V_O with added H near the a-Al₂O₃/a-InGaZnO₄ interface (5.1 Å from interface 2 on the amorphous Al₂O₃ side) was studied in r²SCAN (remark: one site in one model; not checked against measurements), where its Eb(H) at constant q = +1 (vs. free H atom, Eb > 0 means bound) equals 3.62 eV.
V_O with added H near the a-Al₂O₃/a-InGaZn₄O₇ interface (0.2 Å from interface 2 on the amorphous InGaZn₄O₇ side) was studied in r²SCAN (remark: one site in one model; a lower structure may be missing; the passivant doesn't stay bonded at the defect; includes a wider rearrangement of the stack; not checked against measurements), where its energy required to remove the H atom to a free atom, with the Fermi level at the VBM of amorphous InGaZn₄O₇ equals 4.70 eV, its binding energy Eb referenced to an isolated H atom, positive for a bound state, for the Fermi level at the middle of the amorphous InGaZn₄O₇ band gap equals 4.03 eV and its E_bind of H (isolated-atom reference, positive = stable against loss of the atom), EF at the amorphous InGaZn₄O₇ CBM equals 3.37 eV.
Within HISS, model 2 of the a-SiO₂/a-InGaZnO₄ interface with a nearby O vacancy and added H (1.3 Å from interface 2 on the amorphous InGaZnO₄ side) (remark: one site in one model; the passivant doesn't stay bonded at the defect; its depth differs with its charge; not checked against measurements) is found to have an E_bind of H (isolated-atom reference, positive = stable against loss of the atom), EF at the amorphous InGaZnO₄ CBM of 2.68 eV.
V_O with added H near the a-Al₂O₃/a-In₃GaZn₂O₈ interface (0.4 Å from interface 2 on the amorphous Al₂O₃ side) was studied in HSE06 (remark: one site in one model; includes a wider rearrangement of the stack; not checked against measurements), where its Eb(H) at constant q = +1 (vs. free H atom, Eb > 0 means bound) equals 3.43 eV.
Within r²SCAN, Sn on Ga's site with added H near the interface of amorphous Al2O3 on amorphous InGa3Zn2O8 (6.3 Å into the amorphous InGa3Zn2O8 from interface 1) (remark: one site in one model; not checked against measurements) is found to have an Eb(H) at constant q = +1 (vs. free H atom, Eb > 0 means bound) of 1.15 eV.
Within r²SCAN, V_O with added H near the a-HfO₂/a-InGaZnO₄ interface (1.1 Å from interface 1 on the amorphous HfO₂ side) (remark: one site in one model; includes a wider rearrangement of the stack; not checked against measurements) is found to have an Eb(H) at constant q = +1 (vs. free H atom, Eb > 0 means bound) of 4.20 eV.
Within r2SCAN+rVV10, an O dangling bond (backed by three Hf) with added H near the interface of amorphous HfO2 on monolayer MoS2 (2.0 Å from interface 1 on the amorphous HfO₂ side) (remark: one site in one model; a lower structure may be missing; not checked against measurements) is found to have a binding energy (positive if bound) relative to a free H atom (Fermi level at mid-gap of monolayer MoS2) of 3.73 eV and a binding energy (positive if bound) relative to a free H atom (Fermi level at the CBM of monolayer MoS2) of 2.86 eV.
V_O with added H near the a-HfO₂/a-InGaZn₄O₇ interface (0.6 Å from interface 1 on the amorphous InGaZn₄O₇ side) was studied in r²SCAN (remark: one site in one model; a nearby site is lower; a lower state of another sort isn't counted; includes a wider rearrangement of the stack; a lower structure may be missing; the passivant doesn't stay bonded at the defect; its depth differs with its charge; not checked against measurements), where its Eb(H) at constant q = +2 (vs. free H atom, Eb > 0 means bound) equals 1.68 eV, its energy required to remove the H atom to a free atom, with the Fermi level at the VBM of amorphous InGaZn₄O₇ equals 5.45 eV, its binding energy Eb referenced to an isolated H atom, positive for a bound state, for the Fermi level at the middle of the amorphous InGaZn₄O₇ band gap equals 4.79 eV and its E_bind of H (isolated-atom reference, positive = stable against loss of the atom), EF at the amorphous InGaZn₄O₇ CBM equals 4.13 eV.